First-principles data

According to RPBE//rev-vdW-DF2, CH₂NH₂(a) → CHNH₂(a) + H(a) on the Al-terminated (001) face of θ-CuAl₂ (remark: not checked against measurements) has a reaction energy (each species adsorbed separately) of 0.04 eV.
At the RPBE//rev-vdW-DF2 level, the reaction Al(dmap)(CH3)* → Al(dmap)* + CH3* on Cu(111) (dmap: 1-dimethylamino-2-propoxide) (remark: this method puts whole depositions too far uphill) shows a reaction energy (each species adsorbed separately) of 0.30 eV.
According to optB88-vdW//rev-vdW-DF2, the H-elimination step SiH₂N(C(CH₃)(NCH₃))(CH₃)(ad) → SiHN(C(CH₃)(NCH₃))(CH₃)(ad) + H(ad) on Ni(111) (remark: not checked against measurements) has a reaction energy (each species adsorbed separately) of -0.24 eV.
According to r2SCAN+rVV10//rev-vdW-DF2, MoO₂Cl(ads) → MoO₂(ads) + Cl(ads) on Si-terminated Mo₅Si₃(110) (remark: this method puts whole depositions too far uphill) has a reaction energy (each species adsorbed separately) of 0.04 eV.
At the r2SCAN+rVV10//rev-vdW-DF2 level, the elementary step CH₂C(C)C* + * → CHC(C)C* + H* on Ru(101̄5) (remark: not checked against measurements) shows a reaction energy (each species adsorbed separately) of 0.61 eV.
At the optB88-vdW//rev-vdW-DF2 level, the reaction Rh(acac)(CO)2* + O* → Rh(CO)2* + CH3C(O)2CHC(CH3)O* on Rh(211) (acac: acetylacetonate) (remark: this method puts whole depositions too far uphill) shows a reaction energy (each species adsorbed separately) of 0.67 eV.
According to HSE06-D3(BJ)//r2SCAN+rVV10, the reaction In(CH3)3(g) + H* → In(CH3)2* + CH4(g) (exchange with a surface group; the molecule's C atom bonds to the surface group's H atom, and the rest of the molecule stays on the surface) at a surface Al atom on AlN(0001) surface with hydrogen adatoms (θ_H = 0.75 ML, cell area 1.00 nm²) (remark: not checked against measurements; other bonds change too) has a reaction energy (from the separated reactants to the separated products) of -3.37 eV.
At the r2SCAN+rVV10//rev-vdW-DF2 level, the reaction CH3CHC(O)CCHC* + O* → CH2CHC(O)CCHC* + OH* on Mo(110) (remark: not checked against measurements) shows a reaction energy (each species adsorbed separately) of 0.46 eV.
At the rev-vdW-DF2//r2SCAN+rVV10 level, the reaction [C6H5N]H* + Hf(NMe2)4 → [C6H5N]Hf(NMe2)3* + HNMe2 (Hf(NMe2)4 = tetrakis(dimethylamido)hafnium) at a full inhibitor layer of aniline (bound by aniline + OH* → C6H6N* + H2O; 2.7 per nm²), less one molecule per cell, on model native oxide of Mo: a-MoO₃, 4.1 OH nm⁻² (1.46 nm² supercell) (remark: not checked against measurements; one patch of a glass that a learned potential made) shows a reaction energy (from the separated reactants to the adsorbed products) of -1.27 eV and a reaction energy (from the separated reactants to the separated products) of -0.68 eV.
According to r2SCAN+rVV10//rev-vdW-DF2, the reaction Ir(CH2CHCHCH2)(Cp)* + H* → Ir(CH2CHCHCH2)* + CpH* on Ir(111) (remark: this method puts whole depositions too far uphill) has a reaction energy (each species adsorbed separately) of -2.76 eV.
At the optB88-vdW//r2SCAN+rVV10 level, the reaction O-H* + MoCl5 → O-MoCl4* + HCl at a full inhibitor layer of 3-hexyne (bound by hexyne + H* → C6H11*; 2.7 per nm²), less one molecule per cell, on OH-terminated amorphous TiO₂ (4.1 OH nm⁻²) (1.46 nm² supercell) (remark: not checked against measurements; one patch of a glass that a learned potential made) shows a reaction energy (from the separated reactants to the adsorbed products) of -0.91 eV.
At the RPBE//rev-vdW-DF2 level, Al(C₂H₅)F₂* → AlF₂* + C₂H₅* on Al-terminated Al₃Ta(110) (remark: this method puts whole depositions too far uphill) shows a reaction energy (each species adsorbed separately) of 0.68 eV.
At the rev-vdW-DF2//r2SCAN+rVV10 level, the etch step (*Ge)2SiH2 → the surface without it + SiH2(g) (SiH2 leaving; once the site has reacted with 1 H2) on H/Si₀.₅Ge₀.₅(100)-(2×1) at a coverage of one H on each dimer atom (Si center, neighbors before reaction H (1.49 Å), H (1.49 Å), Ge (2.38 Å) and Ge (2.38 Å), scission of the 2.38 Å bond, 1.22 nm² cell) (remark: r2SCAN+rVV10 missed its lab check on desorption; one random arrangement of the alloy) shows a reaction energy (to the separated products) of 3.82 eV.
According to optB88-vdW//rev-vdW-DF2, SiBr₄* dissociation to SiBr₃* + Br* over the hexagonal MoSi₂(101̄1) surface with Si termination (remark: not checked against measurements; the surface itself rearranges) has a reaction energy (each species adsorbed separately) of -1.04 eV.
According to RPBE//r2SCAN+rVV10, the reaction BH2* → BH* + H* (decomposition of an adsorbed fragment; the group's H moves to a surface Si atom that is three or more bonds from its site, and its B atom bonds to a surface Si atom that is two bonds from its site) at the two atoms of one dimer (Si-BH2 and Si-H) on otherwise clean Si(001)-2×1, strained by −1.5% in its plane (2.29 nm² cell) (remark: not checked against measurements; a state with two lone dangling bonds may have a lower, spin-polarized form; the initial surface has a lower form; the surface rearranged as it relaxed) has a reaction energy of -0.46 eV.
According to optB88-vdW//rev-vdW-DF2, SiI₃OC(CH₃)(CHC(CH₃)(O))(a) → SiI₂OC(CH₃)(CHC(CH₃)(O))(a) + I(a) on CoSi (100) with Co/Si termination (remark: not checked against measurements; a lower, chelated state may have been missed; an adsorbate has partly split) has a reaction energy (each species adsorbed separately) of -1.55 eV.
According to r2SCAN+rVV10//rev-vdW-DF2, the breakup of surface-bound CH₃NCH into an adsorbed CH₃NC fragment and one hydrogen adatom on the scandium/silicon-terminated (010) face of ScSi (c the shortest axis, b the longest) (remark: not checked against measurements) has a reaction energy (each species adsorbed separately) of -0.01 eV.
At the optB88-vdW//rev-vdW-DF2 level, the surface reaction IrI* → Ir* + I* on the Al/Ir-terminated IrAl(110) surface (remark: this method puts whole depositions too far uphill) shows a reaction energy (each species adsorbed separately) of 0.23 eV.
At the rev-vdW-DF2 on r2SCAN+rVV10 geometries level, the reaction Mg-O + H2O → Mg-OH + H-O of one molecule with one Mg-O bond in amorphous MgAl₂O₄ network (attack at Mg in 5-fold O coordination, breaking a typical 2.08 Å bond to O, which has 1 Al and 3 Mg nearest neighbors and bond angles of 89°, 109° and 128° with that bond) (remark: the same calculation in r2SCAN+rVV10 missed its lab check on reaction energies; a learned potential made the glass; other bonds change too; the search is unsure in glasses with a metal) shows a reaction energy (from the free gas and the empty glass, negative if favourable) of 1.01 eV.
According to r2SCAN+rVV10, the reaction F* + aniline → NHPh* + HF on a-Al₂O₃ with 7.2 F/nm² (1.11 nm² supercell) (remark: not checked against measurements; one patch of a glass that a learned potential made; the slab has a lower form) has a reaction energy (from the separated reactants to the adsorbed products) of 0.25 eV, a reaction energy (from the separated reactants to the separated products) of 0.68 eV and a desorption energy of the gaseous product of 0.43 eV.
At the r2SCAN+rVV10 level, the etch step Br2(g) → 2 Br (each on 1 Ni) (Br2 breaking its Br-Br bond) on bare NiO(100) surface (1.38 nm² surface cell) (remark: not checked against measurements; a structure isn't fully relaxed; no Hubbard U) shows a reaction energy (from the separated reactants to the product) of -1.46 eV.
At the HSE06-D3(BJ)//r2SCAN+rVV10 level, the reaction OH* + aniline → NHPh* + H2O on OH-terminated hexagonal La₂O₃(0001) at a coverage of 10.0 OH nm⁻² (1.20 nm² supercell) (remark: not checked against measurements; the slab has a lower form; the surface has many forms, and lower ones may exist) shows a reaction energy (from the separated reactants to the adsorbed products) of -0.95 eV, a reaction energy (from the separated reactants to the separated products) of 0.39 eV and a desorption energy of the gaseous product of 1.35 eV.
According to RPBE//rev-vdW-DF2, conversion of surface-bound cyclo[C(CHCH₃)CHCHCHCH] to cyclo[C(CHCH₂)CHCHCHCH] by O adatoms, with OH* as co-product, on Co(0001) (remark: not checked against measurements) has a reaction energy (each species adsorbed separately) of 0.21 eV.
According to r2SCAN+rVV10//rev-vdW-DF2, Al(N(CH₃)₂)Cl₂* decomposition to Al(N(CH₃)₂)Cl* + Cl* over the Al/Rh-terminated (110) surface of RhAl (remark: this method puts whole depositions too far uphill) has a reaction energy (each species adsorbed separately) of -0.16 eV.
At the ωB97M-V//r2SCAN+rVV10 level, the reaction O-[C2H6ClSi]* + MoO2Cl2 → O-MoOCl2(O[C2H6ClSi])* at a full inhibitor layer of dichlorodimethylsilane (bound by SiMe2Cl2 + H* → SiC2H6Cl* + HCl; 2.8 per nm²), less one molecule per cell, on OH-terminated amorphous SiO₂ (4.1 OH nm⁻²) (1.45 nm² supercell) (remark: not checked against measurements; one patch of a glass that a learned potential made; the slab has a lower form) shows a reaction energy (from the separated reactants to the adsorbed products) of -0.36 eV.
According to r2SCAN+rVV10//rev-vdW-DF2, the reaction Mo(NH)Cl2* → MoCl2* + NH* on Mo/N-terminated β-Mo2N(001) (remark: this method puts whole depositions too far uphill) has a reaction energy (each species adsorbed separately) of -0.03 eV.
According to rev-vdW-DF2//r2SCAN+rVV10, the reaction O-H* + Hf(NMe2)4 → O-Hf(NMe2)3* + HNMe2 (Hf(NMe2)4 = tetrakis(dimethylamido)hafnium) at a full inhibitor layer of ethanol (bound by EtOH + OH* → C2H5O* + H2O; 5.9 per nm²), less one molecule per cell, on OH-terminated amorphous HfO₂ (6.7 OH nm⁻²) (1.19 nm² supercell) (remark: not checked against measurements; one patch of a glass that a learned potential made) has a reaction energy (from the separated reactants to the adsorbed products) of 0.10 eV.
According to PBE0-D3(BJ) on r2SCAN+rVV10 geometries, the reaction Si-OH + HCl → Si-Cl + H2O of one molecule with one Si-OH bond in amorphous SiO₂ containing one OH for every six silicon atoms (simulated as Si₃₆O₇₅H₆) (avg. over 3 typical bond sites) (remark: the same calculation in r2SCAN+rVV10 missed its lab check on reaction energies; the glass is a bond-switching model) has a reaction energy (from the free gas and the empty glass, with the by-product removed to the gas, negative if favourable) of 0.25 eV.
At the rev-vdW-DF2//r2SCAN+rVV10 level, the reaction CoCp(CO)2 → C7H4CoO2* + H* (by C-H scission; CoCp(CO)2 = dicarbonyl(cyclopentadienyl)cobalt) on clean W(110) (1.13 nm² supercell) (remark: not checked against measurements) shows a reaction energy (from the separated reactants to the adsorbed products) of -4.59 eV.
At the optB88-vdW//rev-vdW-DF2 level, SiClF₃(ads) → SiClF₂(ads) + F(ads) on Ni-terminated δ-Ni₂Si(100) (axes b < a < c) (remark: not checked against measurements) shows a reaction energy (each species adsorbed separately) of -0.41 eV.
At the r2SCAN+rVV10//rev-vdW-DF2 level, HCN(ads) → CN(ads) + H(ads) on Si-terminated TaSi₂(101̄2) (remark: not checked against measurements; the surface itself rearranges) shows a reaction energy (each species adsorbed separately) of 0.35 eV.
According to rev-vdW-DF2, the reaction Al(iPr-amd)Cl* → Al(iPr-amd)* + Cl* on Al/Ni-terminated NiAl(110) (iPr-amd: N,N'-diisopropylacetamidinate) (remark: this method puts whole depositions too far uphill) has a reaction energy (each species adsorbed separately) of 0.39 eV.